First-principles data

We ran GGA-PBEsol on the CaBi$_{2}$F$_{8}$(101) surface [I4/mmm] (d$_{slab}$ = 10.0 Å) and found that its surface energy per unit area is 0.31 J/m^2.
When the Ni$_{7}$Al$_{3}$(010) surface [C2/m] (d$_{slab}$ = 5.4 Å) is calculated with r²SCAN, the surface energy per unit area is 2.30 J/m^2.
When the Ta$_{2}$NbAsP$_{2}$(110) surface [Amm2] (d$_{slab}$ = 9.5 Å) is calculated with HSE (remark: doubtful: it includes the strain energy of another functional's geometry), the surface energy per unit area is 2.95 J/m^2.
When the TiTaNb$_{2}$C$_{3}$(11$\bar{2}$0) surface [R3m] (d$_{slab}$ = 4.7 Å) is calculated with PET-OMat-S (machine-learned potential), the surface energy per unit area is 3.04 J/m^2.